Q: What does PBEsol give for neutral interstitial In in Al4GaInAs6 [#3] (24-atom cell, from the pure elements) (remark: doubtful)?
A: The formation energy is 2.87 eV.

Q: What does LDA give for a neutral Te vacancy (site 1 of 2) in Pb8SSe3Te4 [#12] (32-atom cell, from the pure elements) (remark: doubtful: it includes the strain energy of another functional's geometry)?
A: The formation energy is 2.27 eV.

Q: What does MACE-MPA-0 (machine-learned potential) give for a neutral Ru vacancy in monostrontium ruthenate (SrRuO3) [#63] (30-atom cell, from the pure elements)?
A: The formation energy is 1.80 eV.

Task: estimate the r2SCAN result for a neutral Si-on-C antisite in CSi7 [Amm2] (32-atom cell, C-rich) (remark: doubtful: it includes the strain energy of another functional's geometry).
Answer: formation energy -2.17 eV

Q: What does PBEsol give for neutral O at an interstitial site in ordered W0.125Mo0.875N [#8] (32-atom cell, from the pure elements)?
A: The formation energy is 1.61 eV.

Task: estimate the r2SCAN+rVV10 result for a neutral Al vacancy (site 2 of 2) in Al2B3N5 [#8] (30-atom cell, from the pure elements) (remark: doubtful: it includes the strain energy of another functional's geometry).
Answer: formation energy 7.40 eV

Task: estimate the WC result for a neutral Rh-on-Ca antisite in Rh2Ca [#227] (24-atom cell, Ca-rich) (remark: doubtful: it includes the strain energy of another functional's geometry).
Answer: formation energy 3.61 eV

Task: estimate the SevenNet-0 (machine-learned potential) result for a neutral monovacancy in copper (Cu) [#225] (27-atom cell, from the pure elements).
Answer: formation energy 0.93 eV
In the lab, Cu (Fm-3m) shows a vacancy formation energy of 1.17 eV (monovacancy, trapping model analysis, positron annihilation).

Task: estimate the r2SCAN result for a neutral Ir vacancy in Pt7Ir [#65] (32-atom cell, Pt-rich) (remark: doubtful: it includes the strain energy of another functional's geometry).
Answer: formation energy 0.47 eV

Task: estimate the PBEsol result for a neutral Si-on-C antisite (next to 3 Ge and 1 Si) in ordered Ge1.5Si1.5C [#156] (32-atom cell, from the pure elements).
Answer: formation energy -0.14 eV

Task: estimate the PET-MAD-S 1.6 (machine-learned potential) result for a neutral S vacancy (next to 3 Sn) in SnPtS2Se2 [P3m1] (24-atom cell, from the pure elements) (remark: doubtful: it includes the strain energy of another functional's geometry).
Answer: formation energy 1.87 eV

Task: estimate the r2SCAN result for a neutral Ge-on-Si antisite (site 1 of 2) in ordered Ge0.4Si0.6O2 [#5] (30-atom cell, from the pure elements) (remark: doubtful: it includes the strain energy of another functional's geometry).
Answer: formation energy 3.86 eV